DFT results

formula; symmetry; case; method; remark; result
LiAuHg4In2S8; Pm; -; DFT-PBEsol; -; average volume per atom 24.2 Å³/atom
BaSiTe3; P-1; -; HSE12; -; calculated smallest direct gap 2.224 eV
Be2SnGeP4; I-4; Si substituting for Ge, 1 in 4; DFT (LDA); doubtful: it includes the strain energy of another functional's geometry; energy of substitution -0.40 eV
Pt5Fe; C2/m; substitutional aluminum impurity at the platinum site (Al_Pt) (site 2 of 3), 1 in 40; DFT-PBEsol; -; "near-Fermi-level density of states (DOS, window half-width ≈ 0.4 eV) 0.984 states/eV per atom; spin polarisation near the Fermi level 0.09 %; net spin magnetisation per cell 0.368 Bohr magnetons; largest on-site spin moment 3.171 Bohr magnetons"